First-principles data

crystal	space group	functional	remark	heat of formation [eV/atom]
Li₂AlIrO₄	P2/m, no. 10	RPA@r²SCAN	-	-2.09
Mg₆Ir₂Cu	P-3m1, no. 164	LDA	-	-0.23
SrPdCu₄	F-43m, no. 216	SevenNet-0 (machine-learned potential)	-	-0.11
chalcopyrite BeGeP₂	-	revTPSS	doubtful: it includes the strain energy of another functional's geometry	-0.27
TiTaMoIr	F-43m, no. 216	LDA	-	-0.59
AlGaB₂Sb₃As	Pm, no. 6	SevenNet-l3i5 (machine-learned potential)	-	0.22
ScAsS₂	P1, no. 1	PET-MAD-S 1.6+D3(BJ) (machine-learned potential)	-	-1.44
TbSc₄	Fmmm, no. 69	PBEsol	-	0.03
TiIr5P	P4/mmm	LDA	doubtful: it includes the strain energy of another functional's geometry	-0.56
Y2Ni4Ge2SbAs	Amm2	MS-B86bl	-	-0.75
Cu2CaGeTe4	I-42m	r2SCAN	-	-0.46
KInS	Pnma, no. 62	rev-vdW-DF2	doubtful: it includes the strain energy of another functional's geometry	-0.66
Mg₄Hg₂Se₂TeS₃	C2, no. 5	PBEsol	-	-0.86
Au₂AgZn	P4/mmm, no. 123	HSE06	-	-0.17
HfTi3C2N2	I4/mmm	vdW-DF	-	-1.48
Nb₃V₃C₅N	P4/mmm, no. 123	r2SCAN	-	-0.65